Calculated properties

compound  system  theory  remark  net Ru growth per cycle (300 °C) [atoms/nm²]
thermal ALD of Ru on Ru(10-15) from Ru(2,3-dimethylbutadiene)(CO)3, followed by O3  doses: 10 Pa for 2 s then 100 Pa for 10 s, with 5 s purges, dmbd: 2,3-dimethylbutadiene  a mean-field microkinetic model on RPBE//rev-vdW-DF2 (worse than guessing on published processes)  this model missed its lab check; every site acts as a step edge in the model; the precursor already loosens a ligand as it lands; the model has no sink for the precursor's carbon, so any that stays limits growth; saturation is unsure, as dense layers rebuild the surface; etching; that may be false, as this functional puts deposition too far uphill; etching may be this functional's error  -150